DFT results

crystal  case  method  remark  height of the crossing point above the initial-state minimum in the configuration coordinate diagram, electron capture at q = 0 [eV]  Marcus-theory energy barrier to electron capture, initial charge 0 [eV]
c-indium oxide  point defect Cu_In, 6-coordinate In site, mean In–O bond length 2.18 Å, spin-only moments 2 μB (charge 0) and 1 μB (charge -1), charge -1 in a higher-lying local minimum  DFT-HSE06  such barriers missed their lab check, and real ones can be far lower  0.00  0.00